Computed values

DFT (r2SCAN) gives wurtzite-type GaN ((0001) film at -3% biaxial strain) (remark: the same calculation in HSE06 missed its lab check) a theoretical band gap Eg of 2.5 eV.

DFT (r2SCAN) predicts that a Zn atom (bonded to 4 O; 3.74 Å from the defect) at interstitial H (charge -1; as a hydroxyl; nearest metals Ga at 2.4 Å, Zn at 2.5 Å, Ga at 3.1 Å, Ga at 3.6 Å and Zn at 3.6 Å) in amorphous InGaZnO4 of low density (5.24 g/cm³) (remark: such values missed their lab check; a learned potential made the glass; it may ionize in a larger cell; metals trap two of the electrons, and in HSE06 such forms are almost never as stable as charge +1; includes a lasting rearrangement of the glass) has a ⁶⁷Zn quadrupolar coupling constant C_Q of 33.7 MHz and a ηQ of 0.56.

HSE06-D3(BJ)//r²SCAN+rVV10 gives MoOCl4 adsorbed on a full inhibitor layer of bis(dimethylamino)dimethylsilane (bound by SiMe2(NMe2)2 + H* → SiC4H12N* + C2H7N; 2.1 per nm²) on a-SiO2 with a surface OH coverage of 4.1 per nm² (1.45 nm² cell) (remark: not checked against measurements; one patch of a glass that a learned potential made; the adsorbed precursor is ionized, so this holds only at about one per cell; the slab has a lower form) an energy change on adsorption of the intact molecule (negative if bound) of -0.91 eV.

DFT-PBEsol gives Al substituting for Sc at the asymmetric 35.4° grain boundary (1 -4 1)/(-11 -4 5) (Σ27) in L12 Al3Sc (lowest arrangement found, 0.94 antisite atoms per nm²) (remark: not checked against measurements) a mean segregation energy per antisite atom (segregated state minus substitutional state in bulk Al3Sc) of -1.75 eV.

r²SCAN-D4//ωB97X-D3(BJ) predicts that the electron-induced loss of a singly charged iodine cation from gas-phase GaFI2 leaving neutral GaFI and 2 free electrons (remark: not checked against measurements) has a thermodynamic threshold (T = 0 K) of 13.18 eV.

r²SCAN on r²SCAN+rVV10 geometries predicts that a Mo atom (in Cl2MoO; bonded to O and 2 Cl, and to 3 Al of the surface) of the adsorbed product of the step MoO2Cl2 → MoOCl2* + O* on clean Al(111) surface (coverage 0.91 per nm²) (remark: the product may have lower forms) has a ground-state QTAIM charge of Mo of 0.20 e, a final-state Bader charge of Mo, including the core-hole charge of -0.11 e, a local spin magnetic moment on Mo in the ground state of 0.95 Bohr magnetons, a spin magnetic moment localised on the molybdenum site with the core-level vacancy present of 0.00 Bohr magnetons and a change in adsorbate Bader electron population from the ground state to the core-hole state (overestimates electron transfer) of 1.17.

HSE06 ΔSCF on r²SCAN+rVV10 geometries gives an F atom (bonded to Ti; accepting 2 H bonds from O; one of 2 alike) of intact adsorbed TiF4 on hydroxylated α-Al2O3(0001), with 15.3 bridging OH per nm² (coverage 0.73 per nm²) (remark: not checked against measurements) a ΔEB(F 1s) relative to Ti-bonded F in TiF4 gas of -3.77 eV.

one-shot HSE06 on r²SCAN+rVV10 orbitals and geometries gives a slab model of the orthorhombic Pca21 ZrO2 (011) surface (free-standing, 5 cation layers) (polar axis c, bare) (remark: not checked against measurements; it may have no barrier to the lower form; only metastable; the k-mesh can miss a band edge) a χ (bulk CBM, P⁺ surface) of 0.68 eV and an electron affinity of the P− face measured from the bulk EC of 2.00 eV.